{"compound": "Fe13Co2Ir", "space_group": "P4/mmm, tetragonal", "method": "r2SCAN+rVV10", "formation energy [eV/atom]": -0.1}
{"compound": "AcGaF6", "space_group": "R-3m, rhombohedral", "system": "(11-20) facet, 7.1 Å thick layer", "method": "r2SCAN+D4", "surface energy [J/m2]": 0.5}
{"compound": "Hf3Zr3IrSb2", "space_group": "P31m, trigonal", "system": "neutral Zr-on-Hf antisite, cell size N_atoms = 27", "method": "r²SCAN", "density of states within about 0.4 eV of the Fermi level [states/eV per atom]": 0.681}
{"compound": "In2Ga6AsP3Sb4", "space_group": "Fmm2, orthorhombic", "method": "r²SCAN", "volume [Å³/atom]": 26}
{"compound": "RbAgAu2Se2", "space_group": "C2/m, monoclinic", "method": "SG4", "volume [Å³/atom]": 29}
{"compound": "MgBe3Ge4P8", "space_group": "C2", "method": "LDA", "formation energy [eV/atom]": -0.3}
{"compound": "Pd4Ag2Hg", "space_group": "Immm, orthorhombic", "method": "r²SCAN", "density [g/cm³]": 12.27, "mean distance to the nearest neighbour [Å]": 2.805, "lattice constant a [Å]": 2.948, "lattice constant b [Å]": 3.811, "lattice constant c [Å]": 20.28, "mean distance from Ag to its 12 nearest neighbours [Å]": 2.845}
{"compound": "ordered MgS0.5Te0.5", "space_group": "I-42d, tetragonal", "system": "(110) facet, 6.4 Å thick layer", "method": "r²SCAN", "calculated smallest direct gap [eV]": 3.027}
{"compound": "6H-PbI2", "space_group": "P3m1", "system": "sheet, 3 layers", "method": "LDA", "electron affinity [eV]": 4.3}
{"compound": "Zn2ZrGe2", "space_group": "Cmcm, orthorhombic", "system": "(100) facet, 7.6 Å thick layer", "method": "GGA-PBEsol", "surface energy [J/m2]": 1.4}
{"compound": "BaYF5", "space_group": "P4/mmm, tetragonal", "method": "HSE", "calculated widest gap near the Fermi level [eV]": 8.803, "calculated gap between filled and empty levels [eV]": 8.803}
{"compound": "La3RhNi2Sn3", "space_group": "P-62m, hexagonal", "method": "r²SCAN", "density of states within about 0.2 eV of the Fermi level [states/eV per atom]": 0.400}